DFT results

a free-standing (100) film of 6 cation layers cut from polar orthorhombic (Pca21) ZrO2, polar axis c, at -1.5% biaxial strain, bare
functional: LDA on r2SCAN+rVV10 geometries
remark: not checked against measurements
surface energy (mean of both faces, relative to the equally strained crystal): 1.8 J/m2
energy relative to the bulk monoclinic (P21/c) phase without strain: 495.1 meV per cation
energy of the equally strained crystal that it was cut from relative to the bulk monoclinic (P21/c) phase without strain: 35.5 meV per cation
magnitude of the difference between its faces' vacuum levels: 0.00 eV

isolated slab with 6 metal-atom layers built from bulk antipolar Pbca HfO₂ in the (100) orientation, -3% biaxially strained bare slab, indexed to a 10.0 × 5.2 × 5.0 Å cell
functional: HSE06 on r2SCAN+rVV10 geometries
remark: not checked against measurements; it may have no barrier to the lower form; only metastable
surface energy (mean of both faces, relative to the equally strained crystal): 1.9 J/m2
energy relative to the bulk monoclinic (P21/c) phase without strain: 646.3 meV per cation
magnitude of the difference between its faces' vacuum levels: 0.00 eV